## calcium indium nitride (Ca19In8N7) [Fm-3m, #225], (100) facet, top layer In4N, then 5 Ca
r²SCAN results
direction-averaged surface stress (tensile positive): 0.9 N/m

## (102) BiAuOTe surface [P4/nmm, #129], top layer AuO, then Te
r²SCAN results
direction-averaged surface stress (tensile positive): 0.1 N/m